Compound, Symmetry, System, Theory, Average volume per atom [Å^3/atom]
Sc₄As₂Se₃, C2/m, -, SG4, 22
Sn₂Ge, Fm3̄m, -, PBEsol, 27
Hf4AlC3, P63/mmc, +0.5% biaxial strain in the (11-20) plane, PBEsol, 14
Na₂SrO₂, P3̄m1, -, BLYP, 16